| crystal | symmetry | system | theory | remark | result |
|---|---|---|---|---|---|
| W | Im-3m | randomly placed Hf atoms on W sites, 3.0 per 100 lattice sites | GGA-PBEsol | - | rms displacement u_rms of atoms from their lattice sites 0.02 Å; ε_max, largest principal strain against the volume-matched perfect crystal, in any cell, ±2 pp 0.1 % |
| CoSi | P213 | randomly placed interstitial C atoms, 6.2 per 100 lattice sites, begun with parallel moments | GGA-PBEsol | the interstitials may not be on their most stable site; a cell changed shape, which a film might not allow; not fully relaxed | rms displacement u_rms of atoms from their lattice sites 0.21 Å; ε_max, largest principal strain against the volume-matched perfect crystal, in any cell, ±2 pp 3.0 %; average interstitial–Si coordination number 2.8; average interstitial–Co coordination number 3.2 |
| ZrN | Fm-3m | randomly placed Mo atoms on Zr sites, 12.0 per 100 lattice sites, or 24% of the Zr sites | GGA-PBEsol | - | rms displacement u_rms of atoms from their lattice sites 0.10 Å; ε_max, largest principal strain against the volume-matched perfect crystal, in any cell, ±2 pp 0.4 % |
| Co | P63/mmc | randomly placed interstitial B atoms, 6.2 per 100 lattice sites, begun with parallel moments | GGA-PBEsol | many defects may have changed form on relaxing; not fully relaxed | rms displacement u_rms of atoms from their lattice sites 0.19 Å; ε_max, largest principal strain against the volume-matched perfect crystal, in any cell, ±2 pp 1.2 %; average interstitial–Co coordination number 6.5 |
| tetragonal MoSi2 | I4/mmm | Mo randomly substituted for Si, 9% of Si sites or 5.8 defects per 100 total sites, initial magnetic moments parallel | GGA-PBEsol | relaxed without spin | rms displacement u_rms of atoms from their lattice sites 0.13 Å; ε_max, largest principal strain against the volume-matched perfect crystal, in any cell, ±2 pp 1.3 % |
| Mo | Im-3m | randomly placed Pt atoms on Mo sites, 3.0 per 100 lattice sites | GGA-PBEsol | - | rms displacement u_rms of atoms from their lattice sites 0.04 Å; ε_max, largest principal strain against the volume-matched perfect crystal, in any cell, ±2 pp 0.1 % |
| tetragonal TiAl | P4/mmm | O atoms randomly occupying interstitial sites, 5.9 defects per 100 lattice sites | GGA-PBEsol | - | rms displacement u_rms of atoms from their lattice sites 0.09 Å; ε_max, largest principal strain against the volume-matched perfect crystal, in any cell, ±2 pp 0.4 %; average interstitial–Al coordination number 1.2; average interstitial–Ti coordination number 4 |
| Al | Fm-3m | randomly placed Ir atoms on Al sites, 12.0 per 100 lattice sites | GGA-PBEsol | - | rms displacement u_rms of atoms from their lattice sites 0.13 Å; ε_max, largest principal strain against the volume-matched perfect crystal, in any cell, ±2 pp 0.6 % |
| orthorhombic NiSi | Pnma | Al randomly substituted for Si, 3.1 defects per 100 lattice sites, i.e. 6% of the Si sublattice | GGA-PBEsol | - | rms displacement u_rms of atoms from their lattice sites 0.05 Å; ε_max, largest principal strain against the volume-matched perfect crystal, in any cell, ±2 pp 1.0 % |
| Ru | P63/mmc | randomly placed Zn atoms on Ru sites, 3.1 per 100 lattice sites | GGA-PBEsol | - | rms displacement u_rms of atoms from their lattice sites 0.02 Å; ε_max, largest principal strain against the volume-matched perfect crystal, in any cell, ±2 pp 0.2 % |
| tetragonal CuAl2 | I4/mcm | Ru randomly substituted for Cu, 2.9 defects per 100 lattice sites, i.e. 9% of the Cu sublattice | GGA-PBEsol | - | rms displacement u_rms of atoms from their lattice sites 0.05 Å; ε_max, largest principal strain against the volume-matched perfect crystal, in any cell, ±2 pp 0.6 % |
| cubic Ir | Fm-3m | Pd randomly substituted for Ir, 2.9 defects per 100 lattice sites | GGA-PBEsol | - | rms displacement u_rms of atoms from their lattice sites 0.01 Å; ε_max, largest principal strain against the volume-matched perfect crystal, in any cell, ±2 pp 0.1 % |